Calculated properties

Within PBE, cubic Sn4Se3S [Pm-3m] is found to have a formation energy from the elements of -0.41 eV atom⁻¹. trigonal Pb2SSe [P3m1] was studied in PET-OMAD-S (machine-learned potential), where its formation energy from the elements equals -0.41 eV atom⁻¹. rhombohedral HfZnO3 [R3c] was studied in PBE (remark: doubtful: it includes the strain energy of another functional's geometry), where its formation energy from the elements equals -2.67 eV atom⁻¹. monoclinic potassium hexachlorostannate(IV) was studied in MACE-MPA-0+D3(BJ) (machine-learned potential), where its formation energy from the elements equals -1.73 eV atom⁻¹. In experiments on K2SnCl6 (Fm-3m), the formation enthalpy is -1518 kJ/mol (single crystal, 298 K). Within PBE, trigonal Al3Ga3PSb5 [P3m1] is found to have a formation energy from the elements of -0.20 eV atom⁻¹. Re2Se3Te [P3m1] was studied in PBE+rVV10L, where its formation energy from the elements equals 0.00 eV atom⁻¹. Within PBEsol, cubic Pb4Au [Fd-3m] is found to have a formation energy from the elements of 0.25 eV atom⁻¹. Within MACE-MPA-0 (machine-learned potential), ScGaAlN3 [I4mm] is found to have a formation energy from the elements of -0.99 eV atom⁻¹. Within PBE+D3(BJ), monoclinic PtTaSe4 [C2/c] is found to have a formation energy from the elements of -0.49 eV atom⁻¹. Within PBE, orthorhombic TiZrCr2N4 [Pmm2] (remark: doubtful: it includes the strain energy of another functional's geometry) is found to have a formation energy from the elements of -1.10 eV atom⁻¹. Within SevenNet-l3i5 (machine-learned potential), rhombohedral C7Si3 [R3m] is found to have a formation energy from the elements of 0.45 eV atom⁻¹. Ti3Cr3Al2C4 [P-3m1] was studied in PBE (remark: doubtful: it includes the strain energy of another functional's geometry), where its formation energy from the elements equals -0.48 eV atom⁻¹. Within PBEsol, Sn7Ge [Cm] is found to have a formation energy from the elements of 0.04 eV atom⁻¹. Within PET-OMat-S (machine-learned potential), trigonal Cd6S5Te [P3m1] is found to have a formation energy from the elements of -0.59 eV atom⁻¹. Ca2AgGe [P4/mmm] was studied in vdW-DF-cx (remark: doubtful: it includes the strain energy of another functional's geometry), where its formation energy from the elements equals -0.49 eV atom⁻¹. Within SevenNet-0 (machine-learned potential), cubic GeZrO3 [Pm-3m] is found to have a formation energy from the elements of -1.97 eV atom⁻¹.